Calculated properties

Task: estimate the r²SCANh result for Ra3Ge4Se (space group No. 140).
Answer: V/N 33.9 Å^3/atom

Q: What does DFT-r2SCAN give for KTi3ON3 (space group No. 129)?
A: The density is 3.93 g/cc, the energy above the convex hull of competing phases is 96 meV per atom, the E_coh per atom is 5.92 eV per atom and the N(EF) is 0.38 per eV per atom.

Task: estimate the DFT-r2SCAN result for WReBe4 (space group No. 186).
Answer: total magnetic moment per atom 0.00 Bohr magnetons per atom

Q: What does r²SCAN+rVV10 give for the (210) face of CsRbCd2Cl6 (space group No. 31)?
A: The surface energy γ is 0.35 J m⁻².

Task: estimate the DFT-r2SCAN result for EuSbO4 (space group No. 14).
Answer: rigidity modulus 67 GPa and Young's modulus E 175 GPa

Task: estimate the r²SCAN+rVV10 result for LaBi2O4I (space group No. 123).
Answer: rigidity modulus 39 GPa and Young's modulus E 98 GPa

Task: estimate the DFT-r2SCAN result for KH2S3 (space group No. 2).
Answer: B0 9 GPa

Q: What does the study of a defect in DD-RSH-CAM (with r²SCAN+rVV10's lattice and size correction) give for I-site Te (Te_{I}) in Tl2ThI6 (space group No. 15)?
A: The DD-RSH-CAM donor ionization energy is 1.83 eV, the defect acceptor level above the VBM (DD-RSH-CAM) is 1.50 eV and the DD-RSH-CAM depth of the defect's deepest level from the nearer band edge is 1.50 eV.

Task: estimate the DFT-r2SCAN result for ordered Mg0.75Zn0.25Te (space group No. 215).
Answer: V/N 32.4 Å^3/atom

Q: What does DFT-r2SCAN give for Mn4Co4Rh4SnSb3 (space group P-43m)?
A: The largest local moment is 3.83 Bohr magnetons, the magnetisation μ0M is 1.15 T, the abs(P(EF)) is 97 % and the energy by which FM order is favored over the best competing order is 125 meV per magnetic atom.

Q: What does DFT-r2SCAN give for YIn2(PO4)3 (space group Imma)?
A: The density is 4.91 g/cc, the energy above the convex hull of competing phases is 32 meV per atom and the E_coh per atom is 5.52 eV per atom.

Q: What does DFT-HSE06 give for ZrCuSiAs-type LaZnAsO?
A: The V/N is 19.1 Å^3/atom.

Q: What does DFT-HSE06 give for VP2O7 (space group No. 2)?
A: The calculated smallest direct gap is 2.93 eV.

Q: What does r²SCAN+U give for FeTiTaO6 (space group No. 12)?
A: The V/N is 12.1 Å^3/atom.

Q: What does DFT-r2SCAN give for the (100) face of Cr2NbO6 (space group No. 136)?
A: The work function φ is 6.44 eV.

Task: estimate the DFT-r2SCAN result for the (101) face of Na2PtCuAl4Ge2 (space group No. 99).
Answer: surface energy γ 0.97 J m⁻²

Q: What does r²SCAN+U give for Ba4Sr5Mn8TiO27 (space group No. 160)?
A: The total magnetic moment per atom is 0.00 Bohr magnetons per atom.

Task: estimate the DFT-r2SCAN result for the (010) face of SrCo2F6 (space group No. 8).
Answer: surface energy γ 0.59 J m⁻²

Task: estimate the r²SCAN+rVV10 result for KSb5S8 (space group No. 7).
Answer: formation enthalpy -0.49 eV per atom

Task: estimate the r²SCAN+rVV10 result for the (100) face of MoTeSe (space group No. 12).
Answer: work function φ 4.90 eV

Q: What does DFT-r2SCAN give for Zn7Ga2Ge3O16 (space group No. 3)?
A: The V/N is 10.4 Å^3/atom.

Task: estimate the DFT-r2SCAN result for HfNbO4 (space group No. 14) (remark: the magnetic order is undecided).
Answer: largest local moment 0.50 Bohr magnetons, magnetisation μ0M 0.17 T, abs(P(EF)) 100 % and energy by which FM order is favored over the best competing order 0.0 meV per magnetic atom

Task: estimate the DFT-HSE06 result for Zr2GeSeS4 (space group No. 62).
Answer: calculated band gap 0.90 eV

Task: estimate the DFT-r2SCAN result for the (110) surface of Sc2SnO5 (space group Pnnm).
Answer: ionisation energy 7.21 eV